compound	space group	method	result
rhombohedral Hg1 In1	No. 166	r²SCAN	real permittivity ε′ at 633 nm -17; ε2 at 633 nm 15
monoclinic P3 S2 Se1 Y6	No. 12	r²SCAN	free-carrier plasma energy without interband screening 4.66 eV; unscreened plasma energy (minimum over polarisation directions) 4.20 eV; energy of the lowest plasmon mode 1.84 eV; width Δ(ħω) of the transparency band above the plasmon 0.43 eV; absorptance averaged over the solar spectrum in the opaque limit 50 %; T_vis of a 10 nm film 83 %
tetragonal Mg1 Pd6 Ti1	No. 123	r²SCAN	450 nm reflectance 63 %; 550 nm reflectance 66 %; 633 nm reflectance 67 %; 650 nm reflectance 66 %
12H-Na2Ba6Ru2V2O17	-	r²SCAN	magnetization M 0.00 Bohr magnetons per atom